First-principles data

formula & space group & case & method & remark & result \\
\hline
HfZrO$_{4}$ (hafnium zirconate) & Pc & Sc-on-Hf substitution (Sc$_{\mathrm{Hf}}$), polar o-phase, alternating Hf and Zr (001) layers, charge state +1, total spin S = 1, near-C1 point symmetry & PBEsol on HSE06 geometries & a lower, rearranged state exists & combined contribution of all hafnium atoms to the net spin magnetisation -0.02 electrons; combined contribution of all oxygen atoms to the net spin magnetisation 2.08 electrons; combined contribution of all scandium atoms to the net spin magnetisation -0.02 electrons; combined contribution of all zirconium atoms to the net spin magnetisation -0.04 electrons \\
hexagonal lanthanum sesquioxide & P$\bar{3}$m1 & Hf-O pair (Hf$_{\mathrm{La}}$–O$_{\mathrm{i}}$), q = +2, S = 1/2, approximately C1 symmetry & DD-PBE0 on HSE06 geometries & - & combined contribution of all hafnium atoms to the net spin magnetisation -0.01 electrons; combined contribution of all lanthanum atoms to the net spin magnetisation -0.01 electrons; combined contribution of all oxygen atoms to the net spin magnetisation 1.02 electrons \\
m-hafnium(IV) oxide & - & Lu-Li pair (Lu$_{\mathrm{Hf}}$–Li$_{\mathrm{i}}$), q = +1, S = 1/2, approximately C1 symmetry & PBEsol on HSE06 geometries & - & combined contribution of all hafnium atoms to the net spin magnetisation -0.04 electrons; combined contribution of all lithium atoms to the net spin magnetisation 0.00 electrons; combined contribution of all lutetium atoms to the net spin magnetisation 0.01 electrons; combined contribution of all oxygen atoms to the net spin magnetisation 1.03 electrons \\